cubic ZnRa2TeO6 (space group Fm-3m, #225)
functional: DFT-HSE06
calculated smallest direct band-gap energy Eg,dir: 2.38 eV
calculated electronic band gap Eg with SOC included: 2.37 eV
crystal density: 8.71 g/cm^3
energy relative to competing phases: 5 meV/atom